Calculated properties

The reaction [C4H9S]* + MoO2Cl2 → Cl* + [C4H9S]MoO2Cl at a full inhibitor layer of butanethiol (bound by BuSH → C4H9S* + H*; 0.7 per nm²) on dried amorphous SiO2, with strained, exposed Si and 1.4 free OH per nm² (1.45 nm² cell) was studied in ωB97M-V//r²SCAN+rVV10 (remark: not checked against measurements; one patch of a glass that a learned potential made; the slab has a lower form), where its apparent barrier (transition state vs. separated reactants) equals 0.37 eV, its ETS − EIS, with the adsorbed state as initial state (IS) equals 1.11 eV, its ΔEr for forming the adsorbed products from the non-interacting reactants equals -0.60 eV and its ΔE, separated reactants → separated products equals 0.26 eV.
An O atom (bonded to 1 In, 1 Ga and 2 Zn at 1.86 to 2.46 Å) in non-crystalline In–Ga–Zn oxide with [In]:[Ga]:[Zn] = 1:1:4 (sample 4, generated by quenching, no defect introduced) was studied in r²SCAN with semicore states (remark: such values missed their lab check; a learned potential made the glass), where its ¹⁷O quadrupole coupling constant (C_Q) equals -3.06 MHz.